Relaxed structures from a DFT study of the etch step (*Si)2(*SiH)Si• + CH2F2(g) → (*Si)2(*SiH)SiF + CH2F(g) (the dangling bond taking F from CH2F2) on Si(100)-(2×1), with one H on each dimer atom

They can include metastable forms, forms that only their symmetry keeps from distorting, and reference structures, such as a clean host or a free molecule. Many lattices were held, and may come from another functional. Learned potentials proposed many of the starting structures, and made any amorphous part.

A slab (1 C, 2 F, 25 H and 56 Si atoms, net moment 1 μB), relaxed in r2SCAN+rVV10 with the first 32 atoms held:
84
Lattice="10.8715 0 0 0 10.8715 0 0 0 27.5" pbc="T T F"
H 0.806 0.806 6.005
H 6.239 0.804 6
H 1.912 1.912 6.005
H 7.35 1.914 6
H 3.524 3.524 6.005
H 8.957 3.522 6
H 4.63 4.63 6.005
H 10.068 4.632 6
H 0.804 6.239 6
H 6.242 6.242 6.005
H 7.348 7.348 6.005
H 1.914 7.35 6
H 3.522 8.957 6
H 8.959 8.959 6.005
H 4.632 10.068 6
H 10.066 10.066 6.005
Si 0 0 6.928
Si 5.436 0 6.928
Si 2.718 2.718 6.928
Si 8.154 2.718 6.928
Si 0 5.436 6.928
Si 5.436 5.436 6.928
Si 2.718 8.154 6.928
Si 8.154 8.154 6.928
Si 4.077 1.359 8.287
Si 9.513 1.359 8.287
Si 1.359 4.077 8.287
Si 6.795 4.077 8.287
Si 4.077 6.795 8.287
Si 9.513 6.795 8.287
Si 1.359 9.513 8.287
Si 6.795 9.513 8.287
Si 8.129 0.023 9.641
Si 5.455 2.698 9.644
Si 10.851 2.741 9.64
Si 8.179 5.413 9.639
Si 2.693 5.459 9.643
Si 0.024 8.129 9.642
Si 5.415 8.175 9.64
Si 2.741 10.848 9.639
Si 1.362 1.36 10.912
Si 4.07 4.078 10.92
Si 6.798 6.793 10.912
Si 9.512 9.511 10.912
Si 6.793 1.361 11.079
Si 9.517 4.081 11.077
Si 1.358 6.794 11.085
Si 4.076 9.51 11.075
Si -0.001 0.002 12.218
Si 2.713 2.721 12.237
Si 5.431 5.438 12.227
Si 8.157 8.149 12.228
Si 8.158 2.724 12.471
Si 10.868 5.439 12.489
Si 2.714 8.158 12.479
Si 5.431 10.869 12.474
Si 9.59 1.286 13.706
Si 3.999 1.429 13.716
Si 1.424 4.005 13.732
Si 6.72 4.153 13.707
Si 4.147 6.726 13.718
Si 9.435 6.874 13.734
Si 6.87 9.437 13.708
Si 1.277 9.595 13.714
Si 2.205 0.509 14.935
Si 0.499 2.208 14.939
Si 4.943 3.212 14.925
Si 3.248 4.907 14.888
Si 7.632 5.945 14.93
Si 5.938 7.654 14.93
Si 10.357 8.678 14.934
Si 8.654 10.376 14.921
H 2.58 0.13 16.33
H 0.107 2.566 16.334
H 5.333 2.826 16.313
H 7.975 5.555 16.33
H 5.564 8.033 16.325
H 10.734 8.347 16.338
H 8.276 10.759 16.314
F 0.093 5.524 16.562
H 9.706 6.539 17.744
C 10.571 5.875 17.824
H 10.375 4.962 18.392
F 0.722 6.551 18.41

A slab (1 C, 2 F, 25 H and 56 Si atoms, net moment 1 μB), relaxed in r2SCAN+rVV10 with the first 32 atoms held:
84
Lattice="10.8715 0 0 0 10.8715 0 0 0 27.5" pbc="T T F"
H 0.806 0.806 6.005
H 6.239 0.804 6
H 1.912 1.912 6.005
H 7.35 1.914 6
H 3.524 3.524 6.005
H 8.957 3.522 6
H 4.63 4.63 6.005
H 10.068 4.632 6
H 0.804 6.239 6
H 6.242 6.242 6.005
H 7.348 7.348 6.005
H 1.914 7.35 6
H 3.522 8.957 6
H 8.959 8.959 6.005
H 4.632 10.068 6
H 10.066 10.066 6.005
Si 0 0 6.928
Si 5.436 0 6.928
Si 2.718 2.718 6.928
Si 8.154 2.718 6.928
Si 0 5.436 6.928
Si 5.436 5.436 6.928
Si 2.718 8.154 6.928
Si 8.154 8.154 6.928
Si 4.077 1.359 8.287
Si 9.513 1.359 8.287
Si 1.359 4.077 8.287
Si 6.795 4.077 8.287
Si 4.077 6.795 8.287
Si 9.513 6.795 8.287
Si 1.359 9.513 8.287
Si 6.795 9.513 8.287
Si 8.131 0.023 9.641
Si 5.46 2.694 9.642
Si 10.85 2.742 9.642
Si 8.177 5.413 9.641
Si 2.694 5.459 9.642
Si 0.024 8.129 9.642
Si 5.413 8.175 9.641
Si 2.741 10.851 9.641
Si 1.364 1.364 10.917
Si 4.077 4.078 10.914
Si 6.795 6.793 10.916
Si 9.513 9.512 10.913
Si 6.798 1.359 11.082
Si 9.516 4.08 11.079
Si 1.358 6.792 11.083
Si 4.076 9.512 11.076
Si 0.002 0.001 12.223
Si 2.723 2.725 12.236
Si 5.436 5.432 12.232
Si 8.157 8.15 12.228
Si 8.161 2.721 12.479
Si 10.869 5.437 12.488
Si 2.718 8.155 12.477
Si 5.437 10.867 12.477
Si 9.594 1.282 13.715
Si 4.009 1.431 13.716
Si 1.429 4.002 13.733
Si 6.728 4.153 13.72
Si 4.155 6.728 13.72
Si 9.435 6.872 13.729
Si 6.873 9.434 13.716
Si 1.282 9.589 13.714
Si 2.218 0.501 14.93
Si 0.514 2.198 14.94
Si 4.948 3.211 14.934
Si 3.246 4.917 14.919
Si 7.646 5.943 14.946
Si 5.948 7.646 14.94
Si 10.364 8.667 14.936
Si 8.662 10.367 14.93
H 2.596 0.124 16.324
H 0.137 2.55 16.34
H 5.302 2.855 16.34
F 0.021 5.433 16.278
H 8.007 5.568 16.344
H 5.573 8.026 16.334
H 10.741 8.316 16.336
H 8.285 10.747 16.324
F 2.888 5.322 16.446
C 0.121 5.476 17.622
H 0.549 6.392 18.007
H 0.217 4.505 18.091

A slab (1 C, 2 F, 25 H and 56 Si atoms, net moment 1 μB), relaxed in r2SCAN+rVV10 with the first 32 atoms held:
84
Lattice="10.8715 0 0 0 10.8715 0 0 0 27.5" pbc="T T F"
H 0.806 0.806 6.005
H 6.239 0.804 6
H 1.912 1.912 6.005
H 7.35 1.914 6
H 3.524 3.524 6.005
H 8.957 3.522 6
H 4.63 4.63 6.005
H 10.068 4.632 6
H 0.804 6.239 6
H 6.242 6.242 6.005
H 7.348 7.348 6.005
H 1.914 7.35 6
H 3.522 8.957 6
H 8.959 8.959 6.005
H 4.632 10.068 6
H 10.066 10.066 6.005
Si 0 0 6.928
Si 5.436 0 6.928
Si 2.718 2.718 6.928
Si 8.154 2.718 6.928
Si 0 5.436 6.928
Si 5.436 5.436 6.928
Si 2.718 8.154 6.928
Si 8.154 8.154 6.928
Si 4.077 1.359 8.287
Si 9.513 1.359 8.287
Si 1.359 4.077 8.287
Si 6.795 4.077 8.287
Si 4.077 6.795 8.287
Si 9.513 6.795 8.287
Si 1.359 9.513 8.287
Si 6.795 9.513 8.287
Si 8.13 0.024 9.641
Si 5.457 2.697 9.643
Si 10.85 2.74 9.641
Si 8.178 5.412 9.64
Si 2.694 5.46 9.642
Si 0.024 8.13 9.641
Si 5.412 8.176 9.641
Si 2.741 10.848 9.641
Si 1.359 1.357 10.914
Si 4.074 4.079 10.918
Si 6.796 6.794 10.911
Si 9.514 9.513 10.911
Si 6.793 1.359 11.08
Si 9.514 4.077 11.078
Si 1.361 6.797 11.082
Si 4.074 9.509 11.079
Si 2.719 2.717 12.231
Si 5.436 5.436 12.231
Si 8.155 8.153 12.221
Si 0.002 10.868 12.228
Si 8.158 2.717 12.476
Si 10.869 5.441 12.478
Si 2.712 8.159 12.488
Si 5.431 10.867 12.476
Si 9.589 1.281 13.713
Si 3.997 1.425 13.718
Si 1.422 4.002 13.718
Si 6.726 4.151 13.714
Si 4.152 6.728 13.722
Si 9.436 6.877 13.718
Si 6.872 9.437 13.708
Si 1.275 9.59 13.731
Si 2.205 0.51 14.942
Si 0.501 2.21 14.936
Si 4.942 3.21 14.926
Si 3.248 4.901 14.872
Si 7.652 5.94 14.931
Si 5.955 7.645 14.928
Si 10.353 8.666 14.945
Si 8.654 10.368 14.928
H 2.582 0.152 16.341
H 0.121 2.589 16.329
H 5.313 2.841 16.324
H 8.025 5.568 16.328
H 5.602 8.028 16.328
F 2.665 8.11 16.338
H 10.701 8.294 16.344
H 8.269 10.749 16.32
H 3.637 6.72 17.403
C 2.924 7.537 17.553
F 1.76 7.025 18.031
H 3.277 8.318 18.232

A slab (1 C, 2 F, 25 H and 56 Si atoms, net moment 1 μB), relaxed in r2SCAN+rVV10 with the first 32 atoms held:
84
Lattice="10.8715 0 0 0 10.8715 0 0 0 27.5" pbc="T T F"
H 0.806 0.806 6.005
H 6.239 0.804 6
H 1.912 1.912 6.005
H 7.35 1.914 6
H 3.524 3.524 6.005
H 8.957 3.522 6
H 4.63 4.63 6.005
H 10.068 4.632 6
H 0.804 6.239 6
H 6.242 6.242 6.005
H 7.348 7.348 6.005
H 1.914 7.35 6
H 3.522 8.957 6
H 8.959 8.959 6.005
H 4.632 10.068 6
H 10.066 10.066 6.005
Si 0 0 6.928
Si 5.436 0 6.928
Si 2.718 2.718 6.928
Si 8.154 2.718 6.928
Si 0 5.436 6.928
Si 5.436 5.436 6.928
Si 2.718 8.154 6.928
Si 8.154 8.154 6.928
Si 4.077 1.359 8.287
Si 9.513 1.359 8.287
Si 1.359 4.077 8.287
Si 6.795 4.077 8.287
Si 4.077 6.795 8.287
Si 9.513 6.795 8.287
Si 1.359 9.513 8.287
Si 6.795 9.513 8.287
Si 8.129 0.025 9.642
Si 5.457 2.697 9.644
Si 10.85 2.74 9.642
Si 8.178 5.412 9.64
Si 2.695 5.459 9.642
Si 0.024 8.13 9.641
Si 5.412 8.176 9.641
Si 2.742 10.848 9.64
Si 1.36 1.357 10.914
Si 4.074 4.079 10.919
Si 6.795 6.794 10.912
Si 9.513 9.513 10.91
Si 6.794 1.361 11.082
Si 9.512 4.076 11.079
Si 1.359 6.795 11.081
Si 4.076 9.512 11.08
Si -0.001 0 12.226
Si 2.719 2.717 12.233
Si 5.437 5.434 12.232
Si 8.153 8.155 12.22
Si 5.433 -0.001 12.479
Si 8.155 2.72 12.481
Si 10.868 5.439 12.479
Si 2.714 8.157 12.482
Si 9.59 1.282 13.716
Si 3.999 1.431 13.722
Si 1.424 4.001 13.719
Si 6.722 4.154 13.723
Si 4.155 6.729 13.722
Si 9.43 6.874 13.716
Si 6.872 9.436 13.71
Si 1.278 9.593 13.723
Si 2.209 0.508 14.944
Si 0.504 2.208 14.941
Si 4.935 3.218 14.938
Si 3.24 4.911 14.884
Si 7.646 5.946 14.94
Si 5.95 7.653 14.939
Si 10.352 8.666 14.932
Si 8.653 10.37 14.932
H 2.585 0.127 16.337
H 0.123 2.582 16.334
H 5.307 2.847 16.333
H 8.029 5.573 16.333
H 5.582 8.044 16.33
H 10.71 8.293 16.331
H 8.272 10.746 16.324
H 2.903 8.215 16.41
H 1.816 6.975 17.204
C 2.559 7.765 17.349
F 3.632 7.242 18.002
F 2.022 8.742 18.129

A slab (1 C, 2 F, 25 H and 56 Si atoms, net moment 1 μB), relaxed in r2SCAN+rVV10 with the first 32 atoms held:
84
Lattice="10.8715 0 0 0 10.8715 0 0 0 27.5" pbc="T T F"
H 0.806 0.806 6.005
H 6.239 0.804 6
H 1.912 1.912 6.005
H 7.35 1.914 6
H 3.524 3.524 6.005
H 8.957 3.522 6
H 4.63 4.63 6.005
H 10.068 4.632 6
H 0.804 6.239 6
H 6.242 6.242 6.005
H 7.348 7.348 6.005
H 1.914 7.35 6
H 3.522 8.957 6
H 8.959 8.959 6.005
H 4.632 10.068 6
H 10.066 10.066 6.005
Si 0 0 6.928
Si 5.436 0 6.928
Si 2.718 2.718 6.928
Si 8.154 2.718 6.928
Si 0 5.436 6.928
Si 5.436 5.436 6.928
Si 2.718 8.154 6.928
Si 8.154 8.154 6.928
Si 4.077 1.359 8.287
Si 9.513 1.359 8.287
Si 1.359 4.077 8.287
Si 6.795 4.077 8.287
Si 4.077 6.795 8.287
Si 9.513 6.795 8.287
Si 1.359 9.513 8.287
Si 6.795 9.513 8.287
Si 8.129 0.024 9.642
Si 5.456 2.696 9.643
Si 10.85 2.74 9.642
Si 8.178 5.411 9.64
Si 2.694 5.459 9.642
Si 0.023 8.13 9.64
Si 5.413 8.176 9.641
Si 2.742 10.849 9.641
Si 1.359 1.357 10.914
Si 4.073 4.078 10.918
Si 6.798 6.795 10.912
Si 9.512 9.511 10.911
Si 6.793 1.36 11.081
Si 9.513 4.075 11.079
Si 1.358 6.795 11.081
Si 4.077 9.513 11.079
Si 2.716 2.719 12.234
Si 5.438 5.434 12.228
Si 8.154 8.154 12.226
Si -0.001 10.868 12.224
Si 8.155 2.717 12.479
Si 10.866 5.44 12.48
Si 2.713 8.16 12.478
Si 5.435 10.869 12.482
Si 9.587 1.276 13.712
Si 3.997 1.43 13.721
Si 1.421 4.003 13.723
Si 6.725 4.156 13.718
Si 4.156 6.735 13.712
Si 9.433 6.874 13.722
Si 6.874 9.436 13.719
Si 1.277 9.59 13.722
Si 2.203 0.509 14.939
Si 0.495 2.208 14.936
Si 4.933 3.224 14.926
Si 3.242 4.922 14.871
Si 7.647 5.945 14.941
Si 5.946 7.649 14.939
Si 10.364 8.659 14.944
Si 8.662 10.363 14.938
H 2.578 0.135 16.335
H 0.102 2.576 16.328
H 5.301 2.856 16.326
H 8.023 5.567 16.334
H 5.564 8.025 16.331
H 10.742 8.283 16.337
H 8.28 10.746 16.328
H 2.431 2.934 17.338
F 1.439 4.599 17.851
C 2.278 3.585 18.206
H 3.206 4.015 18.595
F 1.676 2.864 19.189

A slab (1 C, 2 F, 25 H and 56 Si atoms, net moment 1 μB), relaxed in r2SCAN+rVV10 with the first 32 atoms held:
84
Lattice="10.8715 0 0 0 10.8715 0 0 0 27.5" pbc="T T F"
H 0.806 0.806 6.005
H 6.239 0.804 6
H 1.912 1.912 6.005
H 7.35 1.914 6
H 3.524 3.524 6.005
H 8.957 3.522 6
H 4.63 4.63 6.005
H 10.068 4.632 6
H 0.804 6.239 6
H 6.242 6.242 6.005
H 7.348 7.348 6.005
H 1.914 7.35 6
H 3.522 8.957 6
H 8.959 8.959 6.005
H 4.632 10.068 6
H 10.066 10.066 6.005
Si 0 0 6.928
Si 5.436 0 6.928
Si 2.718 2.718 6.928
Si 8.154 2.718 6.928
Si 0 5.436 6.928
Si 5.436 5.436 6.928
Si 2.718 8.154 6.928
Si 8.154 8.154 6.928
Si 4.077 1.359 8.287
Si 9.513 1.359 8.287
Si 1.359 4.077 8.287
Si 6.795 4.077 8.287
Si 4.077 6.795 8.287
Si 9.513 6.795 8.287
Si 1.359 9.513 8.287
Si 6.795 9.513 8.287
Si 8.13 0.024 9.641
Si 5.457 2.697 9.643
Si 10.85 2.74 9.641
Si 8.178 5.412 9.64
Si 2.694 5.46 9.643
Si 0.024 8.13 9.641
Si 5.412 8.176 9.642
Si 2.742 10.847 9.64
Si 1.359 1.356 10.914
Si 4.074 4.079 10.918
Si 6.796 6.794 10.912
Si 9.514 9.513 10.912
Si 6.793 1.359 11.08
Si 9.514 4.077 11.077
Si 1.361 6.798 11.082
Si 4.074 9.509 11.079
Si 2.719 2.717 12.231
Si 5.435 5.436 12.232
Si 8.155 8.153 12.222
Si 0.003 10.867 12.229
Si 8.158 2.717 12.475
Si 10.869 5.442 12.478
Si 2.712 8.159 12.488
Si 5.432 10.867 12.477
Si 9.589 1.281 13.712
Si 3.997 1.425 13.719
Si 1.421 4.001 13.716
Si 6.726 4.152 13.714
Si 4.152 6.73 13.724
Si 9.437 6.877 13.719
Si 6.872 9.436 13.71
Si 1.277 9.591 13.733
Si 2.204 0.512 14.944
Si 0.5 2.211 14.936
Si 4.942 3.21 14.926
Si 3.248 4.899 14.867
Si 7.653 5.94 14.932
Si 5.955 7.645 14.932
Si 10.354 8.667 14.944
Si 8.655 10.368 14.929
H 2.58 0.155 16.343
H 0.119 2.591 16.328
H 5.312 2.842 16.324
H 8.025 5.566 16.329
H 5.603 8.025 16.333
H 10.701 8.296 16.344
H 8.271 10.749 16.32
F 2.692 8.133 16.406
H 3.648 6.687 17.408
C 2.843 7.412 17.559
F 1.684 6.739 17.788
H 3.019 8.111 18.381
